Ga2O3 (Pnma)
functional: B3LYP+SOC
calculated min. direct gap: 3.840 eV
lab value: Ga2O3 (β, C2/m): smallest direct gap = 4.9 eV (ARPES)

RbAgTe (P63/mmc)
functional: GW (G₀W₀@HSE06)
calculated min. direct gap: 1.591 eV

Cs2PdH4 (P42/mnm), +3.6% uniaxial strain along [001], other dimensions held
functional: DFT (r2SCAN)
calculated min. direct gap: 3.149 eV

HfZr2S2Se4 (No. 156)
functional: PBE0
calculated min. direct gap: 2.334 eV

Li9NS3 (No. 221)
functional: DFT (r2SCAN)
calculated min. direct gap: 2.914 eV

CsCl2 (No. 12)
functional: HISS
calculated min. direct gap: 5.048 eV

SrTe2 (No. 15)
functional: GLLB-SC
calculated min. direct gap: 0.801 eV

InGa2AsSb2 (I-4m2)
functional: PBE0-1/3
calculated min. direct gap: 1.358 eV

RbLaSnBr6 (P312), +2% biaxial strain in the (11-20) plane, other dimensions held
functional: sX-LDA
calculated min. direct gap: 3.975 eV

Ag2LiInBr2Cl4 (No. 1), cell parameters taken from Na2LiInBr2Cl4
functional: PBEsol+D3(BJ)
calculated min. direct gap: 1.525 eV

HgB2C8P8 (No. 164)
functional: HSE06+D3(BJ)
calculated min. direct gap: 1.305 eV

Pb3SnS4 (P4/mmm)
functional: vdW-DF
calculated min. direct gap: 0.454 eV

GeSi3C3Sn (Cm), +1% biaxial strain in the (010) plane, other dimensions held
functional: hybrid DFT (HSE06)
calculated min. direct gap: 0.778 eV

Rb2AuI (No. 123)
functional: hybrid DFT (HSE06)
calculated min. direct gap: 2.889 eV

Na2CdOTe (No. 123)
functional: DFT (r2SCAN)
remark: doubtful: the gap is so narrow that the bands may be crossed or inverted
calculated min. direct gap: 0.129 eV

MgCd3STe3 (No. 156)
functional: PBE0+SOC
calculated min. direct gap: 1.976 eV

Ca2MgSe3 (No. 9)
functional: hybrid DFT (HSE06)
calculated min. direct gap: 3.911 eV

gallium(III) arsenide
functional: hybrid DFT (HSE06)
calculated min. direct gap: 1.348 eV
lab value: band gap = 1.4 eV (cubic, 298 K)

B3PAsSb (No. 156), (0001) biaxial strain, ε = -1.5%
functional: hybrid DFT (HSE06)
calculated min. direct gap: 2.546 eV
ΔE vs. the undeformed cell: 7.506 meV per atom
half-trace of the in-plane stress tensor (compression negative): -5.697 GPa

HgZnS2 (No. 33)
functional: DD-r2SCANH
calculated min. direct gap: 1.975 eV

GaB2P3 (No. 156)
functional: hybrid DFT (HSE06)
calculated min. direct gap: 2.019 eV
harmonic mean of the directional hole effective masses: 0.281 m_0
Hill-averaged shear modulus GH: 107.0 GPa
Young's modulus (Voigt–Reuss–Hill average): 252.2 GPa
C11: 271.3 GPa
C12: 50.40 GPa

ScFClI (R3m)
functional: HSE06+D3(BJ)
calculated min. direct gap: 2.612 eV
Hill-averaged shear modulus GH: 16.82 GPa
Young's modulus (Voigt–Reuss–Hill average): 44.17 GPa
C11: 106.6 GPa
C12: 63.42 GPa
C13: 10.95 GPa

PbZnSSe (No. 186), pressure: 2 GPa
functional: TPSSh
calculated min. direct gap: 2.078 eV

Cd2SeTe (No. 156)
functional: PBE0+SOC
calculated min. direct gap: 1.393 eV